DFT-PBEsol run on Na₂HgBr₂Cl₂ (Cmmm) (remark: doubtful: the cell and its end members may not have kept one structure) finished: energy of mixing ΔE_mix (reference states: Na₂HgBr₄ and Na₂HgCl₄, both in space group Cmmm) = -14.89 meV/atom
r2SCAN+SOC run on Hf₃TaN (Pm-3m) finished: E_f = -0.76 eV atom⁻¹
DFT-r2SCAN run on Sr₂HgO₃ (R-3m), on the lattice of Ba2HgO3 finished: theoretical lowest direct bandgap = 2.298 eV
DFT-HSE06 run on Hf₂MoAu (Fm-3m) finished: E_f = -0.25 eV atom⁻¹